Calculated properties

## LiTmMgS<sub>3</sub> (Imm2), temperature: 300, mass of: Li, mass: 23.0
Boltzmann equation in r²SCAN+rVV10, with Li's mass set to 23 results
relative coherence contribution to the lattice thermal conductivity at room temperature (BTE, r2SCAN, one element's mass changed): 7.40 %
r2SCAN BTE 4ph share of heat-carrying phonon scattering at room temperature with mass substitution on one element: 15.7 %
Λ<sub>50</sub> at room temperature (phonon BTE, r2SCAN, mass of one element changed): 24.9 nm
κ<sub>L</sub> along a at room temperature (BTE, r2SCAN, one element's mass modified): 3.54 W/m·K
b-direction κ<sub>ph</sub> at room temperature from the Peierls–Boltzmann equation at the r²SCAN level, with one element assigned a different atomic mass: 3.49 W/m·K
c-axis lattice thermal conductivity at room temperature from the Boltzmann transport equation in r2SCAN with the atomic mass of one element altered: 1.95 W/m·K

## Sr<sub>2</sub>CaNb<sub>4</sub>O<sub>8</sub>Te (P2<sub>1</sub>/m), temperature: 300, mass of: Ca, mass: 137.3
Boltzmann equation in r²SCAN, with Ca's mass set to 137.3 results
relative coherence contribution to the lattice thermal conductivity at room temperature (BTE, r2SCAN, one element's mass changed): 3.31 %
r2SCAN BTE 4ph share of heat-carrying phonon scattering at room temperature with mass substitution on one element: 4.9 %
Λ<sub>50</sub> at room temperature (phonon BTE, r2SCAN, mass of one element changed): 19.6 nm
κ<sub>L</sub> along a at room temperature (BTE, r2SCAN, one element's mass modified): 12.46 W/m·K
b-direction κ<sub>ph</sub> at room temperature from the Peierls–Boltzmann equation at the r²SCAN level, with one element assigned a different atomic mass: 12.51 W/m·K
c-axis lattice thermal conductivity at room temperature from the Boltzmann transport equation in r2SCAN with the atomic mass of one element altered: 1.92 W/m·K

## Pd6ThO8 (Fm-3m), temperature: 300, mass of: Th, mass: 140.1
Boltzmann equation in r²SCAN, with Th's mass set to 140.1 results
relative coherence contribution to the lattice thermal conductivity at room temperature (BTE, r2SCAN, one element's mass changed): 0.94 %
r2SCAN BTE 4ph share of heat-carrying phonon scattering at room temperature with mass substitution on one element: 5.0 %
Λ<sub>50</sub> at room temperature (phonon BTE, r2SCAN, mass of one element changed): 187.3 nm
κ<sub>L</sub> along a at room temperature (BTE, r2SCAN, one element's mass modified): 37.16 W/m·K
b-direction κ<sub>ph</sub> at room temperature from the Peierls–Boltzmann equation at the r²SCAN level, with one element assigned a different atomic mass: 37.16 W/m·K
c-axis lattice thermal conductivity at room temperature from the Boltzmann transport equation in r2SCAN with the atomic mass of one element altered: 37.16 W/m·K

## ZnBe<sub>4</sub>Se<sub>5</sub> (I-4m2), temperature: 300, grain: 20, mass of: Zn, mass: 9.0
Boltzmann equation in r²SCAN, with Zn's mass set to 9 results
relative coherence contribution to the lattice thermal conductivity at room temperature (BTE, r2SCAN, one element's mass changed): 0.51 %
r2SCAN BTE 4ph share of heat-carrying phonon scattering at room temperature with mass substitution on one element: 7.7 %
Λ<sub>50</sub> at room temperature (phonon BTE, r2SCAN, mass of one element changed): 119.0 nm
κ<sub>L</sub> along a at room temperature (BTE, r2SCAN, one element's mass modified): 62.95 W/m·K
b-direction κ<sub>ph</sub> at room temperature from the Peierls–Boltzmann equation at the r²SCAN level, with one element assigned a different atomic mass: 62.95 W/m·K
c-axis lattice thermal conductivity at room temperature from the Boltzmann transport equation in r2SCAN with the atomic mass of one element altered: 36.65 W/m·K

## InGa3N4 (P-43m), temperature: 300, mass of: In, mass: 69.7
Boltzmann equation in r²SCAN, with In's mass set to 69.7 results
relative coherence contribution to the lattice thermal conductivity at room temperature (BTE, r2SCAN, one element's mass changed): 0.00 %
r2SCAN BTE 4ph share of heat-carrying phonon scattering at room temperature with mass substitution on one element: 6.0 %
Λ<sub>50</sub> at room temperature (phonon BTE, r2SCAN, mass of one element changed): 224.0 nm
κ<sub>L</sub> along a at room temperature (BTE, r2SCAN, one element's mass modified): 120.04 W/m·K
b-direction κ<sub>ph</sub> at room temperature from the Peierls–Boltzmann equation at the r²SCAN level, with one element assigned a different atomic mass: 120.04 W/m·K
c-axis lattice thermal conductivity at room temperature from the Boltzmann transport equation in r2SCAN with the atomic mass of one element altered: 120.04 W/m·K

## CaWN2 (P63/mmc), temperature: 300, mass of: W, mass: 96.0
Boltzmann equation in r²SCAN, with W's mass set to 96 results
relative coherence contribution to the lattice thermal conductivity at room temperature (BTE, r2SCAN, one element's mass changed): 0.16 %
r2SCAN BTE 4ph share of heat-carrying phonon scattering at room temperature with mass substitution on one element: 3.5 %
Λ<sub>50</sub> at room temperature (phonon BTE, r2SCAN, mass of one element changed): 113.7 nm
κ<sub>L</sub> along a at room temperature (BTE, r2SCAN, one element's mass modified): 82.41 W/m·K
b-direction κ<sub>ph</sub> at room temperature from the Peierls–Boltzmann equation at the r²SCAN level, with one element assigned a different atomic mass: 82.41 W/m·K
c-axis lattice thermal conductivity at room temperature from the Boltzmann transport equation in r2SCAN with the atomic mass of one element altered: 36.49 W/m·K

## scandium orthotantalate (I-4m2), temperature: 300, mass of: Ta, mass: 121.8
Boltzmann equation in r²SCAN, with Ta's mass set to 121.8 results
relative coherence contribution to the lattice thermal conductivity at room temperature (BTE, r2SCAN, one element's mass changed): 2.47 %
r2SCAN BTE 4ph share of heat-carrying phonon scattering at room temperature with mass substitution on one element: 8.6 %
Λ<sub>50</sub> at room temperature (phonon BTE, r2SCAN, mass of one element changed): 29.0 nm
κ<sub>L</sub> along a at room temperature (BTE, r2SCAN, one element's mass modified): 16.29 W/m·K
b-direction κ<sub>ph</sub> at room temperature from the Peierls–Boltzmann equation at the r²SCAN level, with one element assigned a different atomic mass: 16.29 W/m·K
c-axis lattice thermal conductivity at room temperature from the Boltzmann transport equation in r2SCAN with the atomic mass of one element altered: 5.14 W/m·K

## Nd<sub>6</sub>WO<sub>12</sub> (R-3), temperature: 300, mass of: Nd, mass: 114.8
Boltzmann equation in r²SCAN, with Nd's mass set to 114.8 results
relative coherence contribution to the lattice thermal conductivity at room temperature (BTE, r2SCAN, one element's mass changed): 11.23 %
r2SCAN BTE 4ph share of heat-carrying phonon scattering at room temperature with mass substitution on one element: 6.4 %
Λ<sub>50</sub> at room temperature (phonon BTE, r2SCAN, mass of one element changed): 37.3 nm
κ<sub>L</sub> along a at room temperature (BTE, r2SCAN, one element's mass modified): 3.73 W/m·K
b-direction κ<sub>ph</sub> at room temperature from the Peierls–Boltzmann equation at the r²SCAN level, with one element assigned a different atomic mass: 3.73 W/m·K
c-axis lattice thermal conductivity at room temperature from the Boltzmann transport equation in r2SCAN with the atomic mass of one element altered: 4.85 W/m·K

## spinel ZnSc<sub>2</sub>O<sub>4</sub>, temperature: 300, mass of: Zn, mass: 200.0
Boltzmann equation in r²SCAN, with Zn's mass set to 200 results
relative coherence contribution to the lattice thermal conductivity at room temperature (BTE, r2SCAN, one element's mass changed): 5.69 %
r2SCAN BTE 4ph share of heat-carrying phonon scattering at room temperature with mass substitution on one element: 4.4 %
Λ<sub>50</sub> at room temperature (phonon BTE, r2SCAN, mass of one element changed): 36.6 nm
κ<sub>L</sub> along a at room temperature (BTE, r2SCAN, one element's mass modified): 11.85 W/m·K
b-direction κ<sub>ph</sub> at room temperature from the Peierls–Boltzmann equation at the r²SCAN level, with one element assigned a different atomic mass: 11.85 W/m·K
c-axis lattice thermal conductivity at room temperature from the Boltzmann transport equation in r2SCAN with the atomic mass of one element altered: 11.85 W/m·K

## SrB<sub>2</sub>C<sub>8</sub> (C2/c), temperature: 300, mass of: Sr, mass: 137.3
Boltzmann equation in r²SCAN, with Sr's mass set to 137.3 results
relative coherence contribution to the lattice thermal conductivity at room temperature (BTE, r2SCAN, one element's mass changed): 2.38 %
r2SCAN BTE 4ph share of heat-carrying phonon scattering at room temperature with mass substitution on one element: 6.2 %
Λ<sub>50</sub> at room temperature (phonon BTE, r2SCAN, mass of one element changed): 40.1 nm
κ<sub>L</sub> along a at room temperature (BTE, r2SCAN, one element's mass modified): 65.95 W/m·K
b-direction κ<sub>ph</sub> at room temperature from the Peierls–Boltzmann equation at the r²SCAN level, with one element assigned a different atomic mass: 84.54 W/m·K
c-axis lattice thermal conductivity at room temperature from the Boltzmann transport equation in r2SCAN with the atomic mass of one element altered: 19.45 W/m·K

## YPaO<sub>4</sub> (I4<sub>1</sub>/amd), temperature: 300, mass of: Y, mass: 231.0
Boltzmann equation in r²SCAN, with Y's mass set to 231 results
relative coherence contribution to the lattice thermal conductivity at room temperature (BTE, r2SCAN, one element's mass changed): 8.70 %
r2SCAN BTE 4ph share of heat-carrying phonon scattering at room temperature with mass substitution on one element: 3.7 %
Λ<sub>50</sub> at room temperature (phonon BTE, r2SCAN, mass of one element changed): 18.0 nm
κ<sub>L</sub> along a at room temperature (BTE, r2SCAN, one element's mass modified): 9.39 W/m·K
b-direction κ<sub>ph</sub> at room temperature from the Peierls–Boltzmann equation at the r²SCAN level, with one element assigned a different atomic mass: 9.39 W/m·K
c-axis lattice thermal conductivity at room temperature from the Boltzmann transport equation in r2SCAN with the atomic mass of one element altered: 10.02 W/m·K

## NiPS (Pbcn), temperature: 300, mass of: Ni, mass: 106.4
Boltzmann equation in r²SCAN+rVV10, with Ni's mass set to 106.4 results
relative coherence contribution to the lattice thermal conductivity at room temperature (BTE, r2SCAN, one element's mass changed): 0.64 %
r2SCAN BTE 4ph share of heat-carrying phonon scattering at room temperature with mass substitution on one element: 5.6 %
Λ<sub>50</sub> at room temperature (phonon BTE, r2SCAN, mass of one element changed): 100.0 nm
κ<sub>L</sub> along a at room temperature (BTE, r2SCAN, one element's mass modified): 1.35 W/m·K
b-direction κ<sub>ph</sub> at room temperature from the Peierls–Boltzmann equation at the r²SCAN level, with one element assigned a different atomic mass: 23.52 W/m·K
c-axis lattice thermal conductivity at room temperature from the Boltzmann transport equation in r2SCAN with the atomic mass of one element altered: 27.01 W/m·K

## FeRuP<sub>8</sub> (C2), temperature: 300, mass of: Ru, mass: 55.9
Boltzmann equation in r²SCAN, with Ru's mass set to 55.9 results
relative coherence contribution to the lattice thermal conductivity at room temperature (BTE, r2SCAN, one element's mass changed): 0.27 %
r2SCAN BTE 4ph share of heat-carrying phonon scattering at room temperature with mass substitution on one element: 2.9 %
Λ<sub>50</sub> at room temperature (phonon BTE, r2SCAN, mass of one element changed): 76.7 nm
κ<sub>L</sub> along a at room temperature (BTE, r2SCAN, one element's mass modified): 38.83 W/m·K
b-direction κ<sub>ph</sub> at room temperature from the Peierls–Boltzmann equation at the r²SCAN level, with one element assigned a different atomic mass: 31.25 W/m·K
c-axis lattice thermal conductivity at room temperature from the Boltzmann transport equation in r2SCAN with the atomic mass of one element altered: 27.27 W/m·K

## AcHO (F-43m), temperature: 300, mass of: H, mass: 19.0
Boltzmann equation in r²SCAN, with H's mass set to 19 results
relative coherence contribution to the lattice thermal conductivity at room temperature (BTE, r2SCAN, one element's mass changed): 0.76 %
r2SCAN BTE 4ph share of heat-carrying phonon scattering at room temperature with mass substitution on one element: 5.1 %
Λ<sub>50</sub> at room temperature (phonon BTE, r2SCAN, mass of one element changed): 206.3 nm
κ<sub>L</sub> along a at room temperature (BTE, r2SCAN, one element's mass modified): 15.35 W/m·K
b-direction κ<sub>ph</sub> at room temperature from the Peierls–Boltzmann equation at the r²SCAN level, with one element assigned a different atomic mass: 15.35 W/m·K
c-axis lattice thermal conductivity at room temperature from the Boltzmann transport equation in r2SCAN with the atomic mass of one element altered: 15.35 W/m·K

## GeOsS (Pmn21), temperature: 300, mass of: Ge, mass: 32.0
Boltzmann equation in r²SCAN+rVV10, with Ge's mass set to 32 results
relative coherence contribution to the lattice thermal conductivity at room temperature (BTE, r2SCAN, one element's mass changed): 0.00 %
r2SCAN BTE 4ph share of heat-carrying phonon scattering at room temperature with mass substitution on one element: 2.0 %
Λ<sub>50</sub> at room temperature (phonon BTE, r2SCAN, mass of one element changed): 107.3 nm
κ<sub>L</sub> along a at room temperature (BTE, r2SCAN, one element's mass modified): 31.90 W/m·K
b-direction κ<sub>ph</sub> at room temperature from the Peierls–Boltzmann equation at the r²SCAN level, with one element assigned a different atomic mass: 27.51 W/m·K
c-axis lattice thermal conductivity at room temperature from the Boltzmann transport equation in r2SCAN with the atomic mass of one element altered: 28.03 W/m·K

## magnesium metagermanate ilmenite, temperature: 300, grain: 20, mass of: Ge, mass: 24.3
Boltzmann equation in r²SCAN, with Ge's mass set to 24.3 results
relative coherence contribution to the lattice thermal conductivity at room temperature (BTE, r2SCAN, one element's mass changed): 2.51 %
r2SCAN BTE 4ph share of heat-carrying phonon scattering at room temperature with mass substitution on one element: 3.6 %
Λ<sub>50</sub> at room temperature (phonon BTE, r2SCAN, mass of one element changed): 42.1 nm
κ<sub>L</sub> along a at room temperature (BTE, r2SCAN, one element's mass modified): 23.09 W/m·K
b-direction κ<sub>ph</sub> at room temperature from the Peierls–Boltzmann equation at the r²SCAN level, with one element assigned a different atomic mass: 23.09 W/m·K
c-axis lattice thermal conductivity at room temperature from the Boltzmann transport equation in r2SCAN with the atomic mass of one element altered: 18.44 W/m·K

## CdIn<sub>2</sub>GeN<sub>4</sub> (I-42m), temperature: 300, grain: 20, mass of: Ge, mass: 114.8
Boltzmann equation in r²SCAN+rVV10, with Ge's mass set to 114.8 results
relative coherence contribution to the lattice thermal conductivity at room temperature (BTE, r2SCAN, one element's mass changed): 0.00 %
r2SCAN BTE 4ph share of heat-carrying phonon scattering at room temperature with mass substitution on one element: 5.0 %
Λ<sub>50</sub> at room temperature (phonon BTE, r2SCAN, mass of one element changed): 215.9 nm
κ<sub>L</sub> along a at room temperature (BTE, r2SCAN, one element's mass modified): 40.36 W/m·K
b-direction κ<sub>ph</sub> at room temperature from the Peierls–Boltzmann equation at the r²SCAN level, with one element assigned a different atomic mass: 40.36 W/m·K
c-axis lattice thermal conductivity at room temperature from the Boltzmann transport equation in r2SCAN with the atomic mass of one element altered: 38.14 W/m·K

## Be<sub>3</sub>SiAs<sub>2</sub>Te<sub>2</sub> (P-4m2), temperature: 300, mass of: Be, mass: 28.1
Boltzmann equation in r²SCAN, with Be's mass set to 28.1 results
relative coherence contribution to the lattice thermal conductivity at room temperature (BTE, r2SCAN, one element's mass changed): 0.14 %
r2SCAN BTE 4ph share of heat-carrying phonon scattering at room temperature with mass substitution on one element: 8.1 %
Λ<sub>50</sub> at room temperature (phonon BTE, r2SCAN, mass of one element changed): 257.7 nm
κ<sub>L</sub> along a at room temperature (BTE, r2SCAN, one element's mass modified): 51.21 W/m·K
b-direction κ<sub>ph</sub> at room temperature from the Peierls–Boltzmann equation at the r²SCAN level, with one element assigned a different atomic mass: 51.21 W/m·K
c-axis lattice thermal conductivity at room temperature from the Boltzmann transport equation in r2SCAN with the atomic mass of one element altered: 32.60 W/m·K